Simulation summary

According to DFT (PBE), 3C-SiC [F-43m] (+1.5% biaxial strain in the (110) plane) has a static dielectric constant of 10.4. As measured, unstrained SiC (3C, F-43m) has a static permittivity of 9.7 (300 K).
At the rev-vdW-DF2 level, SnPbO2 [Cmc21] (+3% biaxial strain in the (001) plane) (remark: doubtful) shows a harmonic mean of the directional hole effective masses of 1.856 m0.
At the hybrid DFT (HSE06) level, SrTiO2Se [Pmm2, no. 25] (P = 5 GPa) shows a calculated smallest valence-to-conduction band gap at the same k-point of 2.257 eV.
At the MACE-MPA-0 (machine-learned potential) level, CdZn2O3 [Cm, no. 8] shows a ΔE_f of -1.41 eV per atom.
At the DFT (PBE) level, Ti3Co3GeSi2 [P-6] shows a net magnetic moment μ of 0.04 μB per atom.
At the Stillinger-Weber (force field) level, Cd3ZnS2Se2 [R3m, no. 160] ((11-20) in-plane biaxial strain of -1.5%) shows an E(ε) − E(0) of 4.677 meV per atom and an average in-plane stress (tensile positive) of -2.052 GPa.
At the PET-OMat-S (machine-learned potential) level, NbCo2Pt [P4/mmm, no. 123] (uniaxial strain ε = -2% along [110]) shows an E(ε) − E(0) of 6.008 meV per atom and a tension-positive uniaxial stress of -7.326 GPa.
According to DFT (PBE), TiVO3 [R3c] (-2.4% biaxial strain in the (11-20) plane) has a largest single-site spin moment (m_max) of 1.415 μB and an average in-plane stress (tensile positive) of -4.956 GPa.
According to WC, NbMoNi6 [P-6m2] has an electronic density of states near the Fermi level (within about 0.2 eV) of 0.705 states/eV per atom.
At the DFT (r2SCAN) level, Pt [Fm-3m, no. 225] shows a C44 of 60.44 GPa. Measurements on it find a C44 of 76 GPa (fcc).
At the DFT (PBEsol) level, GeSiS4 [I-4, no. 82] ((001) in-plane biaxial strain of -1%) shows a cell parameter a of 5.488 Å, a c-axis lattice parameter of 8.893 Å, a theoretical density of 2.839 g cm⁻³, an average nearest-neighbor distance ⟨d_NN⟩ of 2.151 Å, a shortest Si nearest-neighbour distance of 2.134 Å and a largest Si–ligand distance in the first coordination shell of 2.134 Å.
According to hybrid DFT (HSE06), Ca3GeS [Pm-3m, no. 221] has a calculated E_g of 0.43 eV.